DFT results

Q: What does r2SCAN meta-GGA give for tetragonal WPt3 in I4/mmm?
A: The bulk resistivity × MFP, basal plane is 7.947 10⁻¹⁶ Ω m² and the ρ0λ along c is 15.58 10⁻¹⁶ Ω m².

Q: What does HSE06 hybrid DFT give for chalcopyrite silver aluminium sulfide?
A: The ΔEf is -0.89 eV/atom.

Task: estimate the PET-OMat-S (machine-learned potential) result for Sr3S2Se in P-3m1.
Answer: ΔEf -2.12 eV/atom

Q: What does r2SCAN meta-GGA give for Mg2STe in Pmn21 (at 1.5 GPa)?
A: The volume is 26.8 Å³ per atom.

Task: estimate the r2SCAN meta-GGA result for YIn2AlN4 in Pm.
Answer: electron effective mass m* 0.17 m₀

Q: What does r2SCAN meta-GGA give for orthorhombic WSi2C3 in Imm2?
A: The softest optical mode frequency at q = 0 (negative if unstable) is 181.1 cm-1.

Task: estimate the DFT-LDA result for orthorhombic HfGeSi2O8 in Immm.
Answer: electron effective mass m* 0.39 m₀

Task: estimate the r2SCAN+D3(BJ) result for orthorhombic TaWV2S8 in Pmm2.
Answer: magnetic moment per atom 0.22 μ_B/atom